DFT results

DFT (r2SCAN) run on (112)-oriented D022 Ni₃Ta surface, spin polarization neglected finished: surface formation energy = 2.6 J/m^2
DFT (r2SCAN) run on DyScHg2 (space group Fm-3m) (remark: 4f levels left out) finished: theoretical VBM–CBM gap = 0.0 eV